Computed values

r2SCAN run on C (Fd-3m, #227), Mg_{C}-Al_{C} complex, lowest-energy configuration for each charge state finished: relaxation volume in charge state 0 = 16.7 Å3, minimum dE_f/dε over defect orientations for biaxial tensile strain in the (001) plane, charge state 0 = -876 meV/%, max. slope of formation energy vs. (001) biaxial tensile strain across orientational variants of the defect, charge 0 = -818 meV/%, minimum ∂E_form/∂ε over orientations, uniaxial tension along [110] with lateral relaxation, charge state 0 = -598 meV/%, strain sensitivity of the defect formation energy under [110] uniaxial tensile stress, signed maximum over orientations (q = 0) = -267 meV/%
HSE06 run on A-type La2O3, N_{O}-Al_{La} complex, lowest-energy configuration for each charge state (remark: not checked against measurements) finished: relaxation volume of the defect with charge -1, electron chemical potential at the VBM = -0.6 Å3, Ω_rel for q = -1 with E_F at the conduction-band minimum = -1.5 Å3, gradient of formation energy against tensile biaxial strain, (001) plane, charge -1, p-type limit (E_F at VBM) = 144 meV/%, dE_f/dε for uniaxial stress ∥ [100] (ε > 0 in tension, q = -1, E_F = E_VBM, min. over orientations) = 20 meV/%, maximum strain derivative of the defect formation energy over orientations, uniaxial tension along [100], charge state -1, Fermi level at the VBM = 27 meV/%
HSE06 run on β-Ga2O3 (C2/m, #12), Sn_{Ga}-Fe_{Ga} complex, lowest-energy configuration for each charge state (remark: not checked against measurements) finished: relaxation volume of the defect with charge +1, electron chemical potential at the VBM = 8.0 Å3, Ω_rel for q = +1 with E_F at the conduction-band minimum = 15.4 Å3
HSE06 run on alpha-Al2O3, Cl_{O}-C_{O} complex, lowest-energy configuration for each charge state (remark: not checked against measurements) finished: relaxation volume of the defect with charge +1, electron chemical potential at the VBM = 16.2 Å3, Ω_rel for q = +1 with E_F at the conduction-band minimum = 24.4 Å3, gradient of formation energy against tensile biaxial strain, (001) plane, charge +1, p-type limit (E_F at VBM) = -372 meV/%, dE_f/dε for uniaxial stress ∥ [100] (ε > 0 in tension, q = +1, E_F = E_VBM, min. over orientations) = -145 meV/%, maximum strain derivative of the defect formation energy over orientations, uniaxial tension along [100], charge state +1, Fermi level at the VBM = -106 meV/%
HSE06 run on sinoite (Si2N2O), point defect Pt_{i}, at the energy minimum of the migration path (remark: a rival form or path lies close; not checked against measurements) finished: relaxation volume in charge state 0 = 5.0 Å3
r2SCAN run on quartz (SiO2) (P3221, #154), Cu_{i}-Al_{Si} complex, lowest-energy configuration for each charge state (remark: not checked against measurements) finished: relaxation volume in charge state 0 = 19.1 Å3, dE_f/dε for biaxial strain in the (001) plane, tension positive, q = 0 = -96 meV/%, minimum ∂E_form/∂ε over orientations, uniaxial tension along [100] with lateral relaxation, charge state 0 = -58 meV/%, strain sensitivity of the defect formation energy under [100] uniaxial tensile stress, signed maximum over orientations (q = 0) = -23 meV/%
HSE06 run on GaN, Va_{N}-S_{N} complex, lowest-energy configuration for each charge state (remark: not checked against measurements) finished: relaxation volume of the defect with charge +1, electron chemical potential at the VBM = 11.2 Å3, Ω_rel for q = +1 with E_F at the conduction-band minimum = 17.3 Å3, gradient of formation energy against tensile biaxial strain, (001) plane, charge +1, p-type limit (E_F at VBM) = -211 meV/%, dE_f/dε for uniaxial stress ∥ [100] (ε > 0 in tension, q = +1, E_F = E_VBM, min. over orientations) = -116 meV/%, maximum strain derivative of the defect formation energy over orientations, uniaxial tension along [100], charge state +1, Fermi level at the VBM = -20 meV/%
DD-r²SCAN run on cubic Y2O3 (Ia-3, #206), Hf_{Y}-Ge_{Y} complex, lowest-energy configuration for each charge state (remark: not checked against measurements) finished: relaxation volume of the defect with charge -2, electron chemical potential at the VBM = 4.2 Å3, Ω_rel for q = -2 with E_F at the conduction-band minimum = -5.2 Å3, biaxial strain coefficient of the defect formation energy ((001) plane, tensile positive), lowest value over all orientations, charge state -2, Fermi energy at the valence-band edge = -112 meV/%, upper bound over defect orientations of the formation energy change per unit tensile biaxial strain in the (001) plane, charge -2, Fermi level at VBM = 8 meV/%, dE_f/dε for uniaxial stress ∥ [110] (ε > 0 in tension, q = -2, E_F = E_VBM, min. over orientations) = -58 meV/%, maximum strain derivative of the defect formation energy over orientations, uniaxial tension along [110], charge state -2, Fermi level at the VBM = 60 meV/%
r2SCAN run on RuTi (Pm-3m, #221), interstitial Cl diffusion, at the highest-energy saddle point for 3D diffusion, Cl coordinated by 3 Ru and 2 Ti (remark: rough, from a coarse k-mesh) finished: relaxation volume = 22.7 Å3
r2SCAN run on Si, Te_{Si}-Sn_{Si} complex, lowest-energy configuration for each charge state finished: relaxation volume of the defect with charge +1, electron chemical potential at the VBM = 23.9 Å3, Ω_rel for q = +1 with E_F at the conduction-band minimum = 21.1 Å3, gradient of formation energy against tensile biaxial strain, (001) plane, charge +1, p-type limit (E_F at VBM) = -183 meV/%, dE_f/dε for uniaxial stress ∥ [110] (ε > 0 in tension, q = +1, E_F = E_VBM, min. over orientations) = -103 meV/%, maximum strain derivative of the defect formation energy over orientations, uniaxial tension along [110], charge state +1, Fermi level at the VBM = -69 meV/%
DD-r²SCAN run on MgO, Va_{O}-Ga_{Mg} complex, lowest-energy configuration for each charge state (remark: not checked against measurements) finished: relaxation volume in charge state 0 = 6.4 Å3
HSEsol run on AlN, Mg_{Al}-Hf_{Al} complex, lowest-energy configuration for each charge state (remark: not checked against measurements) finished: relaxation volume in charge state 0 = 11.7 Å3, dE_f/dε for biaxial strain in the (001) plane, tension positive, q = 0 = -333 meV/%, minimum ∂E_form/∂ε over orientations, uniaxial tension along [100] with lateral relaxation, charge state 0 = -126 meV/%, strain sensitivity of the defect formation energy under [100] uniaxial tensile stress, signed maximum over orientations (q = 0) = -113 meV/%
r2SCAN run on 4H-SiC (P63mc), P on C's site next to vanadium (V, which isn't a vacancy) on Si's site, in its lowest form at each charge (remark: not checked against measurements) finished: relaxation volume of the defect with charge +2, electron chemical potential at the VBM = 12.1 Å3, Ω_rel for q = +2 with E_F at the conduction-band minimum = 12.8 Å3, gradient of formation energy against tensile biaxial strain, (001) plane, charge +2, p-type limit (E_F at VBM) = -518 meV/%, dE_f/dε (uniaxial stress ∥ [100], tensile ε > 0, q = +2, E_F = E_VBM) = -207 meV/%
r2SCAN run on α-quartz GeO2 (P3121), interstitial Pt, in the lowest form on its migration path (remark: a rival form or path lies close; not checked against measurements) finished: relaxation volume of the defect with charge +2, electron chemical potential at the VBM = 8.1 Å3, Ω_rel for q = +2 with E_F at the conduction-band minimum = 21.4 Å3
r2SCAN run on AlAs, Va_{Al}-Ga_{Al} complex, at the energy minimum of the migration path (remark: a rival form or path lies close; not checked against measurements) finished: relaxation volume of the defect with charge -3, electron chemical potential at the VBM = -8.5 Å3, Ω_rel for q = -3 with E_F at the conduction-band minimum = 1.0 Å3
DD-r²SCAN run on GaP, Si_{Ga}-N_{P} complex, lowest-energy configuration for each charge state (remark: not checked against measurements) finished: relaxation volume of the defect with charge -1, electron chemical potential at the VBM = -18.8 Å3, Ω_rel for q = -1 with E_F at the conduction-band minimum = -15.9 Å3, biaxial strain coefficient of the defect formation energy ((001) plane, tensile positive), lowest value over all orientations, charge state -1, Fermi energy at the valence-band edge = 89 meV/%, upper bound over defect orientations of the formation energy change per unit tensile biaxial strain in the (001) plane, charge -1, Fermi level at VBM = 187 meV/%, dE_f/dε for uniaxial stress ∥ [110] (ε > 0 in tension, q = -1, E_F = E_VBM, min. over orientations) = -39 meV/%, maximum strain derivative of the defect formation energy over orientations, uniaxial tension along [110], charge state -1, Fermi level at the VBM = 126 meV/%
HSE06 run on HfZrO4 (Pc), La on Hf's site next to Ti on Hf's site, an ordered alloy, in its lowest form at each charge (remark: not checked against measurements) finished: relaxation volume of the defect with charge -1, electron chemical potential at the VBM = 11.5 Å3, Ω_rel for q = -1 with E_F at the conduction-band minimum = 9.8 Å3, gradient of formation energy against tensile biaxial strain, (001) plane, charge -1, p-type limit (E_F at VBM) = -206 meV/%, dE_f/dε (uniaxial stress ∥ [100], tensile ε > 0, q = -1, E_F = E_VBM) = -62 meV/%
HSE06 run on monoclinic ZrO2, Y_{Zr}-F_{O} complex, lowest-energy configuration for each charge state (remark: not checked against measurements) finished: relaxation volume of the defect with charge +1, electron chemical potential at the VBM = 6.5 Å3, Ω_rel for q = +1 with E_F at the conduction-band minimum = 5.9 Å3
DD-r²SCAN run on cubic BAs, Si_{B}-Si_{As} complex, lowest-energy configuration for each charge state (remark: not checked against measurements) finished: relaxation volume in charge state 0 = 11.6 Å3, dE_f/dε for biaxial strain in the (001) plane, tension positive, q = 0 = -161 meV/%, minimum ∂E_form/∂ε over orientations, uniaxial tension along [110] with lateral relaxation, charge state 0 = -83 meV/%, strain sensitivity of the defect formation energy under [110] uniaxial tensile stress, signed maximum over orientations (q = 0) = -75 meV/%
HSE06 run on cubic BN, Va_{B}-Ti_{B} complex, at the energy minimum of the migration path (remark: not checked against measurements) finished: relaxation volume of the defect with charge -2, electron chemical potential at the VBM = 11.7 Å3, Ω_rel for q = -2 with E_F at the conduction-band minimum = 10.7 Å3
r2SCAN run on TiAlN2 (I41/amd), Ar trapped at a vacancy of N, Ar next to 3 Al and 3 Ti and 10 N (remark: rough, from a coarse k-mesh) finished: relaxation volume = 14.3 Å3
HSEsol run on cassiterite (SnO2), Zn_{Sn}-Nb_{Sn} complex, lowest-energy configuration for each charge state (remark: not checked against measurements) finished: relaxation volume in charge state 0 = -0.1 Å3
DD-r²SCAN run on Ge, As_{Ge}-As_{Ge} complex, lowest-energy configuration for each charge state finished: relaxation volume in charge state 0 = 6.2 Å3, dE_f/dε for biaxial strain in the (001) plane, tension positive, q = 0 = -37 meV/%, minimum ∂E_form/∂ε over orientations, uniaxial tension along [110] with lateral relaxation, charge state 0 = -42 meV/%, strain sensitivity of the defect formation energy under [110] uniaxial tensile stress, signed maximum over orientations (q = 0) = 6 meV/%
r2SCAN run on Al4Ca (I4/mmm, #139), Va_{Ca}-N_{i} complex (remark: probably only metastable against splitting into two defects) finished: relaxation volume V_rel calculated with a supercell of 180 lattice sites = 1.9 Å3, shortest defect–Al distance = 1.85 Å, N defect to vacant-site-center distance = 2.69 Å
r2SCAN run on baddeleyite-type HfO2, Nb_{Hf}-Al_{Hf} complex, lowest-energy configuration for each charge state (remark: the pair may not be bound; not checked against measurements) finished: relaxation volume of the defect with charge -2, electron chemical potential at the VBM = 0.1 Å3, Ω_rel for q = -2 with E_F at the conduction-band minimum = -1.6 Å3
r2SCAN run on zinc-blende InP (F-43m), S on P's site next to a vacancy of In, in its lowest form at each charge finished: relaxation volume of the defect with charge -1, electron chemical potential at the VBM = -15.6 Å3, Ω_rel for q = -1 with E_F at the conduction-band minimum = -29.3 Å3, biaxial strain coefficient of the defect formation energy ((001) plane, tensile positive), lowest value over all orientations, charge state -1, Fermi energy at the valence-band edge = 44 meV/%, upper bound over defect orientations of the formation energy change per unit tensile biaxial strain in the (001) plane, charge -1, Fermi level at VBM = 69 meV/%, dE_f/dε for uniaxial stress ∥ [110] (ε > 0 in tension, q = -1, E_F = E_VBM, min. over orientations) = 14 meV/%, maximum strain derivative of the defect formation energy over orientations, uniaxial tension along [110], charge state -1, Fermi level at the VBM = 55 meV/%
r2SCAN run on CaF2 (Fm-3m, #225), Y_{Ca}-O_{F} complex, lowest-energy configuration for each charge state (remark: not checked against measurements) finished: relaxation volume of the defect with charge +1, electron chemical potential at the VBM = 2.4 Å3, Ω_rel for q = +1 with E_F at the conduction-band minimum = 13.2 Å3
r2SCAN run on Ni2Si (Pnma), Cl migration by the interstitial mechanism, at the highest saddle for diffusion along [010], Cl next to 6 Ni and 3 Si, host Si displaced off the lattice sites (remark: rough, from a coarse k-mesh) finished: relaxation volume = 23.4 Å3
r2SCAN run on GaAs, Li_{i}-Cu_{Ga} complex, lowest-energy configuration for each charge state finished: relaxation volume of the defect with charge -1, electron chemical potential at the VBM = 1.0 Å3, Ω_rel for q = -1 with E_F at the conduction-band minimum = -16.7 Å3, gradient of formation energy against tensile biaxial strain, (001) plane, charge -1, p-type limit (E_F at VBM) = -5 meV/%, dE_f/dε for uniaxial stress ∥ [110] (ε > 0 in tension, q = -1, E_F = E_VBM, min. over orientations) = -3 meV/%, maximum strain derivative of the defect formation energy over orientations, uniaxial tension along [110], charge state -1, Fermi level at the VBM = -2 meV/%
HSE06 run on CuAu-type In0.5Ga0.5As, H_{i}-Be_{Ga} complex, ordered alloy, lowest-energy configuration for each charge state (remark: not checked against measurements) finished: relaxation volume in charge state 0 = -0.5 Å3, dE_f/dε for biaxial strain in the (001) plane, tension positive, q = 0 = -11 meV/%, min ∂E_form/∂ε for uniaxial stress along tetragonal [100], tension positive, minimum taken over orientations, charge state q = 0 = -28 meV/%, formation energy change per unit tensile strain under uniaxial stress along [100] (tetragonal axes), highest value over orientations, q = 0 = 18 meV/%
r2SCAN run on TiSi2 (Cmcm, #63), V_Ti–He complex, He adjacent to 10 Si (remark: rough, from a coarse k-mesh) finished: relaxation volume = -1.2 Å3
DD-r²SCAN run on HfSiO4 (I41/amd), Cl on O's site next to a vacancy of O, in the lowest form on its migration path (remark: not checked against measurements) finished: relaxation volume of the defect with charge +1, electron chemical potential at the VBM = 5.7 Å3, Ω_rel for q = +1 with E_F at the conduction-band minimum = 9.6 Å3